formula	symmetry	method	result
Cs2ZnTe2	Ibam	DFT-HSE06	volume per atom 44 A^3/atom
Sc3TiRh4AsTe3	P-42m	DFT-r2SCAN	theoretical density 7.42 g cm⁻³; energy relative to competing phases 41 meV/atom; cohesion energy 5.12 eV/atom